First-principles data

the gas-phase reaction TiCp(NH2)3 → TiCp(NH2)2 + NH2 by a collision-limit estimate on ωB97M(2)//PBE0-D3(BJ) (remark: not checked against measurements) → log10 of an upper bound on the high-pressure rate constant in s⁻¹ at 200 °C -16.1, log10 of an upper bound on the high-pressure rate constant in s⁻¹ at 300 °C -9.9, log10 of an upper bound on the high-pressure rate constant in s⁻¹ at 400 °C -5.6
gas-phase reaction [InMe2(OAc)]2 → 2 InMe2(OAc) by a collision-limit estimate on ωB97M(2)//PBE0-D3(BJ) (remark: not checked against measurements) → log10 of an upper bound on the high-pressure rate constant in s⁻¹ at 200 °C 10.7, log10 of an upper bound on the high-pressure rate constant in s⁻¹ at 300 °C 12.4
gas-phase reaction BBr3(NHMe2) → BBr3 + HNMe2 by a collision-limit estimate on r2SCAN-D4//PBE0-D3(BJ) (remark: not checked against measurements) → log10 of an upper bound on the high-pressure rate constant in s⁻¹ at 200 °C 4.2, log10 of an upper bound on the high-pressure rate constant in s⁻¹ at 300 °C 6.8, log10 of an upper bound on the high-pressure rate constant in s⁻¹ at 400 °C 8.6
gas-phase reaction La(acac)3 → La(acac)2 + acac, acac: acetylacetonato by a collision-limit estimate on ωB97M-V//PBE0-D3(BJ) (remark: not checked against measurements) → log10 of an upper bound on the high-pressure rate constant in s⁻¹ at 200 °C -34.7, log10 of an upper bound on the high-pressure rate constant in s⁻¹ at 300 °C -25.0, log10 of an upper bound on the high-pressure rate constant in s⁻¹ at 400 °C -18.2
gas-phase reaction Hf(iBu)(OMe)3 → Hf(OMe)3 + iBu by a collision-limit estimate on ωB97M(2)//PBE0-D3(BJ) (remark: not checked against measurements) → log10 of an upper bound on the high-pressure rate constant in s⁻¹ at 200 °C -12.3, log10 of an upper bound on the high-pressure rate constant in s⁻¹ at 300 °C -6.3, log10 of an upper bound on the high-pressure rate constant in s⁻¹ at 400 °C -2.0
gas-phase reaction AlCl2(NSi2H6) → AlCl2 + NSi2H6, NSi2H6: disilylamido by a collision-limit estimate on ωB97M(2)//PBE0-D3(BJ) (remark: not checked against measurements) → log10 of an upper bound on the high-pressure rate constant in s⁻¹ at 200 °C -32.5, log10 of an upper bound on the high-pressure rate constant in s⁻¹ at 300 °C -23.4, log10 of an upper bound on the high-pressure rate constant in s⁻¹ at 400 °C -17.1
gas-phase reaction Rh(CO)3 → Rh(CO)2 + CO by a collision-limit estimate on ωB97M-V//PBE0-D3(BJ) (remark: not checked against measurements) → log10 of an upper bound on the high-pressure rate constant in s⁻¹ at 200 °C 4.0, log10 of an upper bound on the high-pressure rate constant in s⁻¹ at 300 °C 6.3, log10 of an upper bound on the high-pressure rate constant in s⁻¹ at 400 °C 8.0
gas-phase reaction Rh(CO)3(NO) → Rh(CO)3 + NO by a collision-limit estimate on PBE0-D3(BJ) (remark: not checked against measurements) → log10 of an upper bound on the high-pressure rate constant in s⁻¹ at 200 °C 3.4, log10 of an upper bound on the high-pressure rate constant in s⁻¹ at 300 °C 6.1, log10 of an upper bound on the high-pressure rate constant in s⁻¹ at 400 °C 8.1
gas-phase reaction InCl(OH)2 → In(OH)2 + Cl by a collision-limit estimate on ωB97M(2)//PBE0-D3(BJ) (remark: not checked against measurements) → log10 of an upper bound on the high-pressure rate constant in s⁻¹ at 200 °C -23.9, log10 of an upper bound on the high-pressure rate constant in s⁻¹ at 300 °C -16.8, log10 of an upper bound on the high-pressure rate constant in s⁻¹ at 400 °C -11.8
gas-phase reaction [Sn(OH)4]2 → 2 Sn(OH)4 by a collision-limit estimate on CCSD(T)//PBE0-D3(BJ) (remark: not checked against measurements) → log10 of an upper bound on the high-pressure rate constant in s⁻¹ at 200 °C 6.7, log10 of an upper bound on the high-pressure rate constant in s⁻¹ at 300 °C 9.1, log10 of an upper bound on the high-pressure rate constant in s⁻¹ at 400 °C 10.8
gas-phase reaction Cd(NMe2) → Cd + NMe2 by a collision-limit estimate on r2SCAN-D4//PBE0-D3(BJ) (remark: not checked against measurements) → log10 of an upper bound on the high-pressure rate constant in s⁻¹ at 200 °C 12.7, log10 of an upper bound on the high-pressure rate constant in s⁻¹ at 300 °C 13.1
gas-phase reaction ScCp2(OMe) → ScCp2 + OMe by a collision-limit estimate on PBE0-D3(BJ) (remark: not checked against measurements) → log10 of an upper bound on the high-pressure rate constant in s⁻¹ at 200 °C -26.6, log10 of an upper bound on the high-pressure rate constant in s⁻¹ at 300 °C -18.7, log10 of an upper bound on the high-pressure rate constant in s⁻¹ at 400 °C -13.1
gas-phase reaction ZnCl(OH) → ZnCl + OH by a collision-limit estimate on ωB97M(2)//PBE0-D3(BJ) (remark: not checked against measurements) → log10 of an upper bound on the high-pressure rate constant in s⁻¹ at 200 °C -27.9, log10 of an upper bound on the high-pressure rate constant in s⁻¹ at 300 °C -20.0, log10 of an upper bound on the high-pressure rate constant in s⁻¹ at 400 °C -14.5
gas-phase reaction SbI2 → SbI + I by a collision-limit estimate on ωB97M(2)//PBE0-D3(BJ) (remark: not checked against measurements) → log10 of an upper bound on the high-pressure rate constant in s⁻¹ at 200 °C -6.8, log10 of an upper bound on the high-pressure rate constant in s⁻¹ at 300 °C -2.9, log10 of an upper bound on the high-pressure rate constant in s⁻¹ at 400 °C -0.2
gas-phase reaction ZnHF → ZnF + H by a collision-limit estimate on PBE0-D3(BJ) (remark: not checked against measurements) → log10 of an upper bound on the high-pressure rate constant in s⁻¹ at 200 °C -19.3, log10 of an upper bound on the high-pressure rate constant in s⁻¹ at 300 °C -13.1, log10 of an upper bound on the high-pressure rate constant in s⁻¹ at 400 °C -8.7
gas-phase reaction InMe2(OSiH3) → InMe2 + OSiH3 by a collision-limit estimate on ωB97M(2)//PBE0-D3(BJ) (remark: not checked against measurements) → log10 of an upper bound on the high-pressure rate constant in s⁻¹ at 200 °C -28.8, log10 of an upper bound on the high-pressure rate constant in s⁻¹ at 300 °C -20.5, log10 of an upper bound on the high-pressure rate constant in s⁻¹ at 400 °C -14.7
gas-phase reaction WCp(CO)2(NO) → WCp(CO)2 + NO by a collision-limit estimate on ωB97M-V//PBE0-D3(BJ) (remark: not checked against measurements; unsure, as CCSD(T) disagrees; a ground state's spin is unsure) → log10 of an upper bound on the high-pressure rate constant in s⁻¹ at 200 °C -19.0, log10 of an upper bound on the high-pressure rate constant in s⁻¹ at 300 °C -12.3, log10 of an upper bound on the high-pressure rate constant in s⁻¹ at 400 °C -7.5
gas-phase reaction [Li(NH2)]2 → 2 Li(NH2) by a collision-limit estimate on r2SCAN-D4//PBE0-D3(BJ) (remark: not checked against measurements) → log10 of an upper bound on the high-pressure rate constant in s⁻¹ at 200 °C -9.7, log10 of an upper bound on the high-pressure rate constant in s⁻¹ at 300 °C -5.0, log10 of an upper bound on the high-pressure rate constant in s⁻¹ at 400 °C -1.6
gas-phase reaction [AlMe2(SMe)]2 → 2 AlMe2(SMe) by a collision-limit estimate on PBE0-D3(BJ) (remark: not checked against measurements) → log10 of an upper bound on the high-pressure rate constant in s⁻¹ at 200 °C 0.8, log10 of an upper bound on the high-pressure rate constant in s⁻¹ at 300 °C 4.3, log10 of an upper bound on the high-pressure rate constant in s⁻¹ at 400 °C 6.7
the gas-phase reaction Ta(OH) → Ta + OH by a collision-limit estimate on r2SCAN-D4//PBE0-D3(BJ) (remark: not checked against measurements; spin-orbit coupling is treated only roughly) → log10 of an upper bound on the high-pressure rate constant in s⁻¹ at 200 °C -34.3, log10 of an upper bound on the high-pressure rate constant in s⁻¹ at 300 °C -25.6, log10 of an upper bound on the high-pressure rate constant in s⁻¹ at 400 °C -19.4
the gas-phase reaction HfF3(OH) → HfF2(OH) + F by a collision-limit estimate on ωB97M-V//PBE0-D3(BJ) (remark: not checked against measurements) → log10 of an upper bound on the high-pressure rate constant in s⁻¹ at 200 °C -56.1, log10 of an upper bound on the high-pressure rate constant in s⁻¹ at 300 °C -43.4, log10 of an upper bound on the high-pressure rate constant in s⁻¹ at 400 °C -34.4
gas-phase reaction BH2Me → BH2 + Me by a collision-limit estimate on ωB97M(2)//PBE0-D3(BJ) (remark: not checked against measurements) → log10 of an upper bound on the high-pressure rate constant in s⁻¹ at 200 °C -31.6, log10 of an upper bound on the high-pressure rate constant in s⁻¹ at 300 °C -23.0, log10 of an upper bound on the high-pressure rate constant in s⁻¹ at 400 °C -17.0
gas-phase reaction GaCl2(NHiPr) → GaCl2 + NHiPr by a collision-limit estimate on CCSD(T)//PBE0-D3(BJ) (remark: not checked against measurements) → log10 of an upper bound on the high-pressure rate constant in s⁻¹ at 200 °C -18.9, log10 of an upper bound on the high-pressure rate constant in s⁻¹ at 300 °C -12.1, log10 of an upper bound on the high-pressure rate constant in s⁻¹ at 400 °C -7.3
the gas-phase reaction PH2(OSiMe3) → PH2 + OSiMe3 by a collision-limit estimate on CCSD(T)//PBE0-D3(BJ) (remark: not checked against measurements) → log10 of an upper bound on the high-pressure rate constant in s⁻¹ at 200 °C -24.2, log10 of an upper bound on the high-pressure rate constant in s⁻¹ at 300 °C -16.7, log10 of an upper bound on the high-pressure rate constant in s⁻¹ at 400 °C -11.5
gas-phase reaction AsH2(tBu) → AsH(tBu) + H by a collision-limit estimate on ωB97M(2)//PBE0-D3(BJ) (remark: not checked against measurements) → log10 of an upper bound on the high-pressure rate constant in s⁻¹ at 200 °C -17.5, log10 of an upper bound on the high-pressure rate constant in s⁻¹ at 300 °C -11.5, log10 of an upper bound on the high-pressure rate constant in s⁻¹ at 400 °C -7.2
the gas-phase reaction YCp2(tBu) → YCp2 + tBu by a collision-limit estimate on PBE0-D3(BJ) (remark: not checked against measurements) → log10 of an upper bound on the high-pressure rate constant in s⁻¹ at 200 °C -4.1, log10 of an upper bound on the high-pressure rate constant in s⁻¹ at 300 °C 0.2, log10 of an upper bound on the high-pressure rate constant in s⁻¹ at 400 °C 3.2
gas-phase reaction YCp2(NCO) → YCp2 + NCO by a collision-limit estimate on PBE0-D3(BJ) (remark: not checked against measurements) → log10 of an upper bound on the high-pressure rate constant in s⁻¹ at 200 °C -39.7, log10 of an upper bound on the high-pressure rate constant in s⁻¹ at 300 °C -29.6, log10 of an upper bound on the high-pressure rate constant in s⁻¹ at 400 °C -22.5
gas-phase reaction Al(CH2SiMe3)Cl2 → AlCl2 + CH2SiMe3 by a collision-limit estimate on ωB97M-V//PBE0-D3(BJ) (remark: not checked against measurements) → log10 of an upper bound on the high-pressure rate constant in s⁻¹ at 200 °C -20.6, log10 of an upper bound on the high-pressure rate constant in s⁻¹ at 300 °C -13.5, log10 of an upper bound on the high-pressure rate constant in s⁻¹ at 400 °C -8.5
gas-phase reaction VPhCl3 → VCl3 + Ph by a collision-limit estimate on r2SCAN-D4//PBE0-D3(BJ) (remark: not checked against measurements) → log10 of an upper bound on the high-pressure rate constant in s⁻¹ at 200 °C -6.4, log10 of an upper bound on the high-pressure rate constant in s⁻¹ at 300 °C -2.0, log10 of an upper bound on the high-pressure rate constant in s⁻¹ at 400 °C 1.1
gas-phase reaction AlH2(OtBu) → AlH2 + OtBu by a collision-limit estimate on r2SCAN-D4//PBE0-D3(BJ) (remark: not checked against measurements) → log10 of an upper bound on the high-pressure rate constant in s⁻¹ at 200 °C -32.4, log10 of an upper bound on the high-pressure rate constant in s⁻¹ at 300 °C -23.5, log10 of an upper bound on the high-pressure rate constant in s⁻¹ at 400 °C -17.3
the gas-phase reaction InH3(SMe2) → InH3 + Me2S by a collision-limit estimate on ωB97M-V//PBE0-D3(BJ) (remark: not checked against measurements) → log10 of an upper bound on the high-pressure rate constant in s⁻¹ at 200 °C 9.5, log10 of an upper bound on the high-pressure rate constant in s⁻¹ at 300 °C 10.7, log10 of an upper bound on the high-pressure rate constant in s⁻¹ at 400 °C 11.5
gas-phase reaction Ti(CH2Ph)(NMe2)3 → Ti(NMe2)3 + CH2Ph by a collision-limit estimate on CCSD(T)//PBE0-D3(BJ) (remark: not checked against measurements) → log10 of an upper bound on the high-pressure rate constant in s⁻¹ at 200 °C -8.5, log10 of an upper bound on the high-pressure rate constant in s⁻¹ at 300 °C -3.5, log10 of an upper bound on the high-pressure rate constant in s⁻¹ at 400 °C 0.0